Simulation summary

Formula & Space group & Case & Theory & Remark & Result \\
\hline
BaMg$_{2}$AuSi & I4mm, tetragonal & gold-site indium (In$_\text{Au}$), 1 in every 5 substituted & DFT (r2SCAN) & - & density of states within about 0.4 eV of the Fermi level 0.374 states/eV per atom \\
Sc$_{2}$Ni$_{6}$Si(0001) surface & P$\bar{3}$m1, trigonal & d$_{slab}$ = 5.3 Å & PBEsol+DMFT & - & largest lasting moment of a d shell in the paramagnet 0.057 μB; largest instantaneous moment of a d shell 0.981 μB; mass enhancement of the quasiparticles 1.263 \\
At$_{2}$Br & - & bromine-site iodine (I$_\text{Br}$) in a sheet, 1 in every 12 substituted & hybrid DFT (HSE06) & doubtful: it relaxed to a cell whose proportions differ from the given one's by over 8% & ionization energy 6.7 eV \\
PbGeAs4Te8 & Cm & - & DFT-LDA & doubtful: it includes the strain energy of another functional's geometry & energy of mixing from GeAs2Te4 and PbAs2Te4 in the R3m structure 16.04 meV/atom \\
Nb4NiAs & P4/mcc & (101) surface, 3.9 Å film & hybrid DFT (HSE06) & - & calculated band gap 0.0 eV \\
La$_{3}$GaO(110) surface & P4/mmm, tetragonal & d$_{slab}$ = 5.3 Å & hybrid DFT (HSE06) & - & density of states within about 0.2 eV of the Fermi level 0.612 states/eV per atom \\
CoPtNi$_{6}$ & P$\bar{6}$m2, hexagonal & neutral platinum-on-nickel antisite defect (Pt$_\text{Ni}$) (site 1 of 2), 24-atom simulation cell & DFT (r2SCAN) & - & density of states within about 0.4 eV of the Fermi level 1.224 states/eV per atom; spin polarisation near the Fermi level -74.38 %; net spin moment of the cell 20.11 μB; largest spin moment on one atom 2.108 μB \\
LaNiSiN & P4/nmm & O substituting for N, 1 in 8 & DFT (PBEsol) & - & density of states within about 0.4 eV of the Fermi level 0.455 states/eV per atom \\
MgScIr$_{2}$Ga$_{2}$ & - & (11$\bar{2}$0)-cut slab, ~9 Å thick, outermost Ga replaced by In & vdW-DF-cx & - & work function 4.0 eV \\
Au$_{3}$Cu$_{12}$Zn$_{10}$Ag$_{2}$ & C2, monoclinic & well-separated dopants & r2SCAN+D4+SOC & doubtful & density of states within about 0.4 eV of the Fermi level 0.298 states/eV per atom \\
ScHfN(11$\bar{2}$0) surface & P3m1, trigonal & d$_{slab}$ = 8.0 Å & hybrid DFT (HSE06) & doubtful: it includes the strain energy of another functional's geometry & surface energy 1.9 J/m² \\
SrWO$_{4}$ (strontium tungsten oxide) & C2/c, monoclinic & tungsten-site rhodium (Rh$_\text{W}$), 1 in every 4 substituted & r2SCAN+rVV10 & - & net spin moment of the cell 1 μB; largest spin moment on one atom 0.382 μB \\
Hf$_{2}$Ni$_{2}$GaBi & I$\bar{4}$2d, tetragonal & - & DFT (PBEsol) & - & lowest optical phonon at the zone centre (negative if imaginary) 76.77 cm⁻¹ \\
TlCoF$_{6}$ & R$\bar{3}$, rhombohedral & cobalt-site zinc (Zn$_\text{Co}$), 1 in every 4 substituted & PBEsol+DMFT & - & largest lasting moment of a d shell in the paramagnet 3.764 μB; largest instantaneous moment of a d shell 3.792 μB \\
WC-type tantalum mononitride & - & tantalum-site iridium (Ir$_\text{Ta}$), 1 in every 18 substituted & DFT (r2SCAN) & - & density of states within about 0.4 eV of the Fermi level 0.077 states/eV per atom \\
τ-manganese aluminum & P4/mmm, tetragonal & manganese-site iridium (Ir$_\text{Mn}$), 1 in every 16 substituted & DFT (r2SCAN) & - & density of states within about 0.4 eV of the Fermi level 0.521 states/eV per atom; spin polarisation near the Fermi level -41.10 %; net spin moment of the cell 40.63 μB; largest spin moment on one atom 2.981 μB \\